Q: What does r2SCAN, with faces that a learned potential relaxed and DFT didn't give for Zr2AgCd (space group P4mm)?
A: The formation energy of a 5 nm particle, from slabs that a learned potential relaxed and DFT didn't is 0.146 eV per atom.

Task: estimate the r2SCAN, against HSE06's band edges result for Au on Zn's site in Mg2ZnS3 (space group Cc).
Answer: defect's donor level, below the conduction-band bottom 3.49 eV, defect's acceptor level, above the valence-band top 1.64 eV and defect's deepest level, from the nearer band edge 1.64 eV

Task: estimate the the study of a defect (r2SCAN, against HSE06's band edges) result for the Fᵢ defect in alpha-PbO2-type SnO₂ (space group No. 60).
Answer: defect's formation energy in mid-gap, under the growth that favours it 3.08 eV and interstitial's formation energy in mid-gap, from its element 0.64 eV

Task: estimate the HSE06 result for orthorhombic Lu₃SbO₇ (space group No. 63).
Answer: least vertical distance from the electrons' band to the next, near its edge, in HSE06, up to 5 eV 1.79 eV